DFT results

We ran r2SCAN+rVV10 on tetragonal ordered Mg0.5Hg0.5Se [I-42d] and found that its E_f is -0.82 eV atom⁻¹. We ran OFR2 on orthorhombic CuZn2Ga [Pmm2] and found that its E_f is 0.01 eV atom⁻¹. When cubic MnPb4 [Im-3m] is calculated with DFT-LDA, the E_f is 0.35 eV atom⁻¹. When orthorhombic MoB2 [Pmmn] is calculated with TM, the E_f is -0.38 eV atom⁻¹. When MoB2 (phase not stated) is measured, the formation enthalpy is -23 kcal/mol (298 K). We ran DFT (PBEsol) on rhombohedral Sc2SnAs [R-3m] and found that its E_f is -1.01 eV atom⁻¹. We ran PET-OMAD-S (machine-learned potential) on Ga2Al2As3Sb [R3m] and found that its E_f is -0.30 eV atom⁻¹. When tetragonal Tl2TeS4 [I4/m] is calculated with r2SCAN meta-GGA, the E_f is -0.13 eV atom⁻¹. We ran PET-OMat-S (machine-learned potential) on monoclinic Li3AgBr3I [Cm] and found that its E_f is -1.31 eV atom⁻¹. We ran r2SCAN+rVV10 on orthorhombic MgHg2Se2Te [Imm2] and found that its E_f is -0.53 eV atom⁻¹. When AgIn2AsTe2 [I-4m2] is calculated with PET-MAD-S 1.6 (machine-learned potential), the E_f is -0.37 eV atom⁻¹. We ran r2SCAN meta-GGA on trigonal RbLiHgF6 [P312] and found that its E_f is -1.91 eV atom⁻¹. We ran r2SCAN meta-GGA on Ca3Ga2O6 [I4/mmm] and found that its E_f is -2.68 eV atom⁻¹.